Calculated properties

* a-InGaZnO4 (cooling rate 3 K/ps), O atom (bonded to 2 In, 1 Ga and 1 Zn; 3.84 Å from the defect) at interstitial H (charge -1; as H on metal; nearest metals Zn at 1.6 Å, Zn at 1.8 Å, Ga at 2.8 Å, Ga at 3.0 Å and In at 3.1 Å): LAK on r²SCAN geometries (remark: such values missed their lab check; a learned potential made the glass; usually not the lowest form at this charge) NQCC C_Q for ¹⁷O -2.81 MHz